First-principles data

crystal & space group & case & functional & E$_{form}$ [eV] \\
\hline
Ta$_2$VC$_3$ & P$\bar{3}$m1 & neutral Ta monovacancy (v$_{\mathrm{Ta}}$), supercell size: 24 atoms, reference: pure elements & DFT (PBEsol) & 4.65 \\